DFT results

[r2SCAN+rVV10] Sr2Ag4SnBi3 (P-4m2): imaginary part of the interband dielectric function at 0.5 eV = 51, imaginary part of the interband dielectric function at 0.75 eV = 25, imaginary part of the interband dielectric function at 1 eV = 16, imaginary part of the interband dielectric function at 1.25 eV = 10, imaginary part of the interband dielectric function at 1.5 eV = 9.8, imaginary part of the interband dielectric function at 2 eV = 14